Computed values

| compound | space group | system | functional | remark | result |
|---|---|---|---|---|---|
| zirconium diboride | P6/mmm, No. 191 | Sb diffusion via vacancies, on Zr's site, paired with a vacancy of Zr, rich limits set by the pure elements or spontaneous vacancies, ignoring other compounds | r2SCAN meta-GGA | this method missed its lab check; may not be converged with the cell's size; an upper bound; diffusion in real samples may be far faster | activation energy of diffusion with equilibrium vacancies (Zr-rich) 9.35 eV; activation energy of diffusion with equilibrium vacancies (B-rich) 6.15 eV |
| iridium oxide | P4_2/mnm, No. 136 | Ta diffusion via vacancies, on Ir's site, paired with a vacancy of Ir, rich limits set by the pure elements or spontaneous vacancies, ignoring other compounds | RPBE on r2SCAN geometries | the same calculation in r2SCAN missed its lab check; a lower path may be missing; diffusion in real samples may be far faster | activation energy of diffusion with equilibrium vacancies (Ir-rich) 6.00 eV; activation energy of diffusion with equilibrium vacancies (O-rich) 4.18 eV |
| trimolybdenum silicide | Pm-3n, No. 223 | Ru diffusion via vacancies, on Mo's site, paired with a vacancy of Mo, rich limits set by the pure elements or spontaneous vacancies, ignoring other compounds | RPBE on r2SCAN geometries | the same calculation in r2SCAN missed its lab check; an upper bound; diffusion in real samples may be far faster | activation energy of diffusion with equilibrium vacancies (Mo-rich) 4.38 eV; activation energy of diffusion with equilibrium vacancies (Si-rich) 3.97 eV |
| tungsten | Pm-3n, No. 223 | vanadium diffusion via vacancies, on W's site, paired with a vacancy of W | optB86b-vdW on r2SCAN geometries | the same calculation in r2SCAN missed its lab check on differences between solutes | activation energy of diffusion with equilibrium vacancies 6.28 eV; activation energy of diffusion at a fixed vacancy concentration 2.67 eV |
| TiTaN2 | I4_1/amd, No. 141 | In–vacancy pair moving on the N sublattice, an ordered alloy | optB86b-vdW on r2SCAN geometries | the same calculation in r2SCAN missed its lab check; diffusion in real samples may be far faster | activation energy of diffusion with equilibrium vacancies (against N2) 3.89 eV |
| ruthenium | P6_3/mmc, No. 194 | Sb diffusion via vacancies, on Ru's site, paired with a vacancy of Ru | PBEsol on r2SCAN geometries | the same calculation in r2SCAN missed its lab check on differences between solutes | activation energy of diffusion with equilibrium vacancies 4.94 eV; activation energy of diffusion at a fixed vacancy concentration 1.90 eV |
| Ni2Al3 | P-3m1, No. 164 | Nb diffusion via vacancies, on Al's site, paired with a vacancy of Al, rich limits set by the pure elements or spontaneous vacancies, ignoring other compounds | RPBE on r2SCAN geometries | the same calculation in r2SCAN missed its lab check; a structure wasn't relaxed in its final electronic state; an upper bound; diffusion in real samples may be far faster | activation energy of diffusion with equilibrium vacancies (Ni-rich) 2.28 eV; activation energy of diffusion with equilibrium vacancies (Al-rich) 3.27 eV |
| ruthenium aluminide | Pm-3m, No. 221 | Hf diffusion via vacancies, on Al's site, paired with a vacancy of Al, rich limits set by the pure elements or spontaneous vacancies, ignoring other compounds | optB86b-vdW on r2SCAN geometries | the same calculation in r2SCAN missed its lab check; a structure wasn't relaxed in its final electronic state; the vacancy wasn't relaxed in its final electronic state; diffusion in real samples may be far faster | activation energy of diffusion with equilibrium vacancies (Ru-rich) 5.69 eV; activation energy of diffusion with equilibrium vacancies (Al-rich) 6.94 eV |
| tungsten disilicide | I4/mmm, No. 139 | Os diffusion via vacancies, on W's site, paired with a vacancy of W, rich limits set by the pure elements or spontaneous vacancies, ignoring other compounds | optB86b-vdW on r2SCAN geometries | the same calculation in r2SCAN missed its lab check; may not be converged with the cell's size; an upper bound; diffusion in real samples may be far faster | activation energy of diffusion with equilibrium vacancies (W-rich) 9.17 eV; activation energy of diffusion with equilibrium vacancies (Si-rich) 8.24 eV |
| ruthenium monosilicide | Pm-3m, No. 221 | Sc diffusion via vacancies, on Si's site, paired with a vacancy of Si, rich limits set by the pure elements or spontaneous vacancies, ignoring other compounds | RPBE on r2SCAN geometries | the same calculation in r2SCAN missed its lab check; diffusion in real samples may be far faster | activation energy of diffusion with equilibrium vacancies (Ru-rich) 3.06 eV; activation energy of diffusion with equilibrium vacancies (Si-rich) 3.53 eV |
| TiAl3 | I4/mmm | Os migration by the vacancy mechanism, starting from Os on Al's site and a vacancy of Al, whose lowest pair has Os moved to Ti's site, rich limits set by the pure elements or spontaneous vacancies, ignoring other compounds | PBEsol on r2SCAN geometries | the same calculation in r2SCAN missed its lab check; diffusion in real samples may be far faster | activation energy of diffusion with equilibrium vacancies (Ti-rich) 2.91 eV; activation energy of diffusion with equilibrium vacancies (Al-rich) 3.45 eV |
| RuTi | Pm-3m, No. 221 | Li diffusion via vacancies, on Ti's site, paired with a vacancy of Ti, rich limits set by the pure elements or spontaneous vacancies, ignoring other compounds | PBEsol on r2SCAN geometries | the same calculation in r2SCAN missed its lab check; may not be converged with the cell's size; an upper bound; diffusion in real samples may be far faster | activation energy of diffusion with equilibrium vacancies (Ru-rich) 5.37 eV; activation energy of diffusion with equilibrium vacancies (Ti-rich) 6.88 eV |